DFT results

At the r2SCAN meta-GGA level, MoPtNi6 (Fmmm, #69) shows a volume per atom of 11.7 Å³/atom.